Calculated properties

Q: What does DFT-r2SCAN give for La2TeO6 in P212121 (remark: signs depend on the cell's orientation)?
A: The electro-optic coefficient r63 is 0.94 pm/V, the electro-optic coefficient r52 is 0.11 pm/V and the electro-optic coefficient r41 is 0.02 pm/V.

Q: What does r2SCAN+U give for Ag2NiF6 in P42/mnm?
A: The magnetic moment is 0.00 μB/atom.

Q: What does DFT-r2SCAN give for SmAuAl in Pnma?
A: The Tc (μ* = 0.10, no 4f moments) is 1.7 K and the Tc (μ* = 0.16, no 4f moments) is 0.56 K.

Q: What does HSE06 + SOC give for monoclinic GeP in C2/m?
A: The 600 K conductivity-to-relaxation-time ratio (undoped) is 0.00018 ×10¹⁸ per Ω m s and the 900 K conductivity-to-relaxation-time ratio (undoped) is 0.012 ×10¹⁸ per Ω m s.

Q: What does DFT-r2SCAN give for Cu3NbSe2S2 in Cmm2 (300 K)?
A: The cubic force at classical thermal amplitudes (% of harmonic) is 19, the percent of heat-carrying phonon scattering due to four-phonon processes is 11 and the percent of lattice heat conduction due to interband phonon tunneling is 1.

Q: What does DFT-r2SCAN give for TmNi4In in F-43m?
A: The maximum phonon energy is 38 meV.

Q: What does DFT-r2SCAN give for vanadium digermanide (VGe2) in P6222?
A: The Δa/a0 in percent at a ΔV/V0 of 1% is 0.37 and the per cent change in c-axis length for a unit-cell volume change of 1 per cent is 0.27.

Q: What does DFT-r2SCAN give for rhombohedral aluminium trifluoride?
A: The root-mean-square displacement of Al along one axis at 0 K is 0.042 angstrom and the root-mean-square displacement of F along one axis at 0 K is 0.057 angstrom.

Task: estimate the DFT-r2SCAN result for GeNb2O6 in R3m (300 K).
Answer: upper cut-off frequency enclosing 50% of the integrated spectral thermal conductivity κ(ω) 44 cm^-1 and upper cut-off frequency enclosing 90% of the integrated spectral thermal conductivity κ(ω) 158 cm^-1

Q: What does r2SCAN+rVV10 give for LiUO2(AsO4)·4H2O in P4/n?
A: The root-mean-square displacement of Li along one axis at 0 K is 0.090 angstrom, the root-mean-square displacement of U along one axis at 0 K is 0.033 angstrom, the root-mean-square displacement of H along one axis at 0 K is 0.144 angstrom, the root-mean-square displacement of As along one axis at 0 K is 0.040 angstrom and the root-mean-square displacement of O along one axis at 0 K is 0.072 angstrom.

Task: estimate the DFT-r2SCAN result for Sr2CaP2 in Cmc21.
Answer: na 2.522, n (E ∥ b) 2.511 and nc 2.541

Q: What does r2SCAN and r2SCAN+rVV10 give for Rb3OI in P63/mmc?
A: The high-frequency dielectric constant ε∞ is 3.04, the ε_ion is 5.36, the real part of the refractive index is 1.74, the optical birefringence is 0.015, the normal-incidence reflectivity from ε∞ is 0.074 and the electronic dipole polarizability is 16.5 Å³ per formula unit.